First-principles data

Compound & Space group & Case & Method & Remark & Result \\
\hline
Ba2Pb2P2O & I4/mmm & - & r2SCAN & - & density of states within about 0.2 eV of the Fermi level 0.118 states/eV per atom \\
ordered PbGe$_{0.5}$Si$_{3.5}$ & R3m, No. 160 & using the Sn$_{2}$GeSi$_{7}$ cell parameters & PBEsol & - & density of states within about 0.2 eV of the Fermi level 0.133 states/eV per atom \\
Y$_{3}$Pt$_{2}$CuAl$_{3}$ & P-62m, No. 189 & - & LDA & - & density of states within about 0.2 eV of the Fermi level 0.623 states/eV per atom \\
Si$_{3}$C & C2/m, No. 12 & +1.5% (001) biaxial strain, out-of-plane dimension fixed & HSE06 & - & density of states within about 0.2 eV of the Fermi level 0.112 states/eV per atom; energy relative to the unstrained cell 5.470 meV/atom; mean in-plane stress, positive in tension 3.850 GPa \\
Cr$_{2}$Mn & Cmcm, No. 63 & (010)-plane biaxial strain: +1.6% & r2SCAN+rVV10 & - & density of states within about 0.2 eV of the Fermi level 1.085 states/eV per atom; energy relative to the unstrained cell 8.479 meV/atom; mean in-plane stress, positive in tension 7.497 GPa \\
MoTiSiC$_{3}$ & P3m1, No. 156 & - & HISS & - & density of states within about 0.2 eV of the Fermi level 0.276 states/eV per atom \\
BaAuSn & Imm2, No. 44 & - & r2SCAN & - & density of states within about 0.2 eV of the Fermi level 0.315 states/eV per atom; Drude plasma energy (mean over directions) 2.175 eV; resistivity times mean free path, ρλ (mean over directions) 53.20 10⁻¹⁶ Ω m² \\
Mo$_{2}$Nb$_{2}$CN$_{3}$ & Pmm2, No. 25 & using the Ta$_{2}$Nb$_{2}$CN$_{3}$ cell parameters & optB88-vdW & - & density of states within about 0.2 eV of the Fermi level 0.292 states/eV per atom \\
TiNbNi$_{2}$Zn$_{2}$ & P-3m1, No. 164 & under 20 GPa & rVV10 & doubtful & density of states within about 0.2 eV of the Fermi level 0.403 states/eV per atom \\
Pt$_{5}$IrSi$_{3}$ & Amm2, No. 38 & - & HSE06 & - & density of states within about 0.2 eV of the Fermi level 0.321 states/eV per atom \\
Ag$_{3}$AsSe$_{4}$ & P-43m, No. 215 & - & PBEsol & doubtful & density of states within about 0.2 eV of the Fermi level 0.478 states/eV per atom \\
SiGe$_{4}$C & P3m1, No. 156 & - & GFN1-xTB (tight binding) & - & density of states within about 0.2 eV of the Fermi level 0.114 states/eV per atom \\
ZrAgInAl & Pmmm & - & HSE06 & - & density of states within about 0.2 eV of the Fermi level 0.281 states/eV per atom; mean Fermi velocity 7.230 10⁵ m/s \\
NbNi2Mg & P4/mmm & - & PBEsol & - & density of states within about 0.2 eV of the Fermi level 0.723 states/eV per atom; mean Fermi velocity 3.246 10⁵ m/s; shear modulus (Hill average) 46.34 GPa; Young's modulus (Hill average) 121.5 GPa; elastic constant C11 150.0 GPa; elastic constant C12 99.17 GPa \\
CaPtPb$_{2}$O$_{6}$ & Cmmm, No. 65 & uniaxial strain ε = +3% along [100] & r2SCAN & doubtful: the average over energy may be far from the value at the Fermi level itself, and can even change the other way & density of states within about 0.2 eV of the Fermi level 0.171 states/eV per atom \\
CuGePSe & R3m, No. 160 & - & revTPSS & - & density of states within about 0.2 eV of the Fermi level 0.160 states/eV per atom; mean Fermi velocity 3.976 10⁵ m/s \\
SrAuIn2Ge & I4mm & +0.5% uniaxial strain along [110] & HSE06 & - & density of states within about 0.2 eV of the Fermi level 0.218 states/eV per atom; energy relative to the unstrained cell 0.135 meV/atom; uniaxial stress, positive in tension 0.373 GPa \\
Y$_{2}$SbTe & R-3m, No. 166 & - & optB88-vdW & - & density of states within about 0.2 eV of the Fermi level 0.423 states/eV per atom; mean Fermi velocity 6.336 10⁵ m/s \\
LaYCu$_{2}$Ga$_{2}$ & P-3m1, No. 164 & - & optB86b-vdW & - & density of states within about 0.2 eV of the Fermi level 0.855 states/eV per atom \\
CaTiCu$_{2}$Ge & I-4m2, No. 119 & using the CaTiIr$_{2}$Ge cell parameters & PBEsol & - & density of states within about 0.2 eV of the Fermi level 0.564 states/eV per atom; Drude plasma energy (mean over directions) 1.959 eV; Drude plasma energy (in the basal plane) 2.252 eV; Drude plasma energy (along c) 1.174 eV; resistivity times mean free path, ρλ (mean over directions) 33.90 10⁻¹⁶ Ω m²; resistivity times mean free path, ρλ (in the basal plane) 25.91 10⁻¹⁶ Ω m² \\
MgTiGa$_{6}$ & P4/mmm, No. 123 & - & N12 & - & density of states within about 0.2 eV of the Fermi level 0.391 states/eV per atom \\
Ag$_{4}$Zn$_{2}$Ga & Cmmm, No. 65 & - & HSE06 & - & density of states within about 0.2 eV of the Fermi level 0.220 states/eV per atom \\
Fe$_{3}$Cu & P6$_{3}$/mmc, No. 194 & - & r2SCAN & - & density of states within about 0.2 eV of the Fermi level 0.904 states/eV per atom; spin polarisation near the Fermi level -68.87 %; largest spin moment on one atom 2.896 μB \\
Ga$_{3}$NAs$_{2}$ & P3m1, No. 156 & - & rev-vdW-DF2 & - & density of states within about 0.2 eV of the Fermi level 0.100 states/eV per atom \\